First-principles data

## Cl/Si<sub>0.5</sub>Ge<sub>0.5</sub>(100)-(2×1) at a coverage of 1 Cl per dimer atom, recoil ejection of GeCl from the surface, COM kick to GeCl along the outward normal, E<sub>recoil</sub> = 7.903 eV, 3 Ge-Si bonds to slab, group's Ge at depth 2.09 Å from topmost atom, A<sub>cell</sub> = 1.22 nm², T = 0 K, one run
r²SCAN molecular dynamics results
outward z-displacement of GeCl at time 163.48 fs: 3.51 angstrom
outward z-displacement of GeCl at time 211.18 fs: 4.01 angstrom